First-principles data

trigonal AlGeO3 in #162, (10-10) surface plane, outermost layer AlO2, subsurface Ge2O2 by r2SCAN -> outer atoms move out from slab middle (Al) -0.22 Å, outer atoms move out from slab middle (O) 0.06 Å
orthorhombic SbO(AsO4) in #19, Si on the Sb site by DD-RSH-CAM -> transition level above valence band (+1/0) 2.51 eV, transition level below conduction band (+1/0) 3.79 eV, transition level above valence band (0/-1) 3.20 eV, transition level below conduction band (0/-1) 3.11 eV
orthorhombic ordered BaSe0.25S0.75 in #65, vanadium on the Ba site, Wyckoff 4j, x = 0, y = 0.25, z = 0.5 by HSE06 -> transition level above valence band (+2/+1) 0.66 eV, transition level below conduction band (+2/+1) 2.33 eV, transition level above valence band (+1/0) 1.64 eV, transition level below conduction band (+1/0) 1.35 eV
A15 Mo3Al in Pm-3n, dilute Sn solute by r2SCAN (remark: it replaces Al) -> heat of solution at saturation 0.26 eV, change of volume 5.9 Å³ per solute atom
cubic Rb2PtCl6 (rubidium chloroplatinate) in #225, interstitial H by DD-RSH-CAM -> transition level above valence band (+1/0) 2.70 eV, transition level below conduction band (+1/0) 2.18 eV, transition level above valence band (0/-1) 3.89 eV, transition level below conduction band (0/-1) 0.99 eV
GdSbI6 in C2 by r2SCAN+rVV10 -> exfoliation energy 11.4 meV/Å², exfoliation energy 70 meV/atom, exfoliation energy from a better stacking 11.7 meV/Å²
monoclinic K3Ta2S11 in #15, (1 1 -1) surface plane, outermost layer KS, subsurface KS and S, from the bulk band edges by r2SCAN+rVV10 -> electron affinity 2.88 eV
tetragonal Cs2YbCl4 in #139, (1 1 0) surface plane, outermost layer a half-occupied layer of Cl, subsurface Cs2YbCl2, from the bulk band edges by HSE06 -> ionization energy 4.30 eV
monoclinic Sc2PuCl6 in #12 by r2SCAN+rVV10 -> exfoliation energy 11.8 meV/Å², exfoliation energy 44 meV/atom, exfoliation energy from a better stacking 13.4 meV/Å²
orthorhombic ScNiAl2 in #63, (0 2 1) surface plane, outermost layer Sc, subsurface Al by r2SCAN -> tensile surface stress averaged over directions 1.2 N/m
monoclinic Ag2Al2Te3S in #5, F on the Te site, site 2a: 0 0.7 0 by r2SCAN+rVV10 with HSE06 band edges -> transition level above valence band (+1/-1) 1.17 eV, transition level below conduction band (+1/-1) 0.98 eV
CaZr2TeO8 in Cmmm, Li on Ca's site, in the growth that favours it most by r2SCAN with HSE06 band edges -> formation energy with Fermi level in mid gap 0.53 eV